wurtzite gallium mononitride (space group P6<sub>3</sub>mc, No. 186), bismuth dopant on a gallium site, q = +2, defect density 1×10²⁰ cm⁻³, without phonon-carrier scattering
functional: PBEsol (partly with r2SCAN force constants) + T-matrix and Boltzmann transport
remark: the same calculation in r2SCAN missed its lab check on dopants that give free carriers; the defect's scattering is probably a little low; from a small supercell, whose images affect the defect strongly
lattice thermal conductivity perpendicular to the c axis at 300 K: 88.0 W/(m·K)
c-axis lattice thermal conductivity κ<sub>L</sub> at 300 K: 84.5 W/(m·K)

rhombohedral ZnInGaO<sub>4</sub> (IGZO) (space group R3m, No. 160), hafnium dopant on a gallium site, ordered model, q = +1, n<sub>def</sub> = 1×10²⁰ cm⁻³, without phonon-carrier scattering
functional: r2SCAN + T-matrix and Boltzmann transport
remark: this method missed its lab check on dopants that give free carriers; the defect's scattering is probably a little low; the real, disordered material conducts heat much less well
c-axis lattice thermal conductivity κ<sub>L</sub> at 300 K: 15.4 W/(m·K)